First-principles data

DFT (r2SCAN) gives NiCuSi (P-62m) a mass density of 7.07 g cm⁻³, an energy relative to competing phases of 88 meV per atom, a cohesive energy of 4.64 eV atom⁻¹ and a density of states at the Fermi energy of 0.30 per eV per atom.